a free-standing (-111) film of 6 cation layers cut from monoclinic (P21/c) ZrO2, bare, doped with 1 Mg for Zr and 1 O vacancy per 44 Å² cell, dopants in the second cation layer by r2SCAN+rVV10 (remark: this method missed its lab check; includes a move of the O vacancy to the surface) -> ΔE_seg from the slab center, negative if favorable -0.740 eV per Mg